DFT results

rutile GeO2 (P42/mnm), Mn on Ge's site, charge 0, spin 3/2, about D2h symmetry, nucleus: Mn with 6 O at 1.88 to 1.91 Å, part of the defect and with the most spin
functional: r²SCAN on HSE06 geometries
remark: transition-metal guests' couplings missed their lab check; the orbital term is left out, and may be large
isotropic ⁵⁵Mn HFC a_iso: -108 MHz
axial hyperfine constant b(⁵⁵Mn) (A∥ = A_iso + 2b): 4.87 MHz

GaN, Be_Ga–Mn_Ga, charge -1, spin 2, about Cs symmetry, nucleus: Mn with 4 N at 1.92 to 2.04 Å, part of the defect and with the most spin
functional: r²SCAN on HSE06 geometries
remark: transition-metal guests' couplings missed their lab check; the orbital term is left out, and may be large
isotropic ⁵⁵Mn HFC a_iso: -69.9 MHz
axial hyperfine constant b(⁵⁵Mn) (A∥ = A_iso + 2b): -23.8 MHz

HfZrO4 (Pc), Mn_Hf, polar orthorhombic phase, Hf and Zr in alternate (001) planes, charge -2, spin 5/2, about C1 symmetry, nucleus: Mn with 6 O at 2.09 to 2.34 Å, part of the defect and with the most spin
functional: DD-PBE0 on HSE06 geometries
remark: transition-metal guests' couplings missed their lab check; the orbital term is left out, and may be large
isotropic ⁵⁵Mn HFC a_iso: -158 MHz
axial hyperfine constant b(⁵⁵Mn) (A∥ = A_iso + 2b): 0.91 MHz